Calculated properties

compound	symmetry	system	functional	specific surface energy [J/m^2]
Cs$_2$(N$_3$)I(001) surface	P4/mbm	-	r²SCAN+rVV10	0.33
SnSe$_2$(201) surface	C2/m	-	r²SCAN+rVV10	0.18
Hf3Pt2CuInSn2	Imm2	(100) surface	r2SCAN	1.95
chalcopyrite ZnGeP2	I-42d	(102) surface	r2SCAN	0.93